Ag5Au4Sn [P-1] / r2SCAN meta-GGA / net moment 0.0 μB/atom
Sr$_{2}$Zn$_{3}$O$_{5}$ [Immm, No. 71] / HSE06 with spin-orbit coupling where it matters, over all directions / mean electron mass 0.35 m_e